DFT results

LDA predicts that an atomically thin sheet of ordered NiSe0.5Te0.5 (P4mm, no. 99) (3 layers thick) has a calculated Eg of 0.00 eV.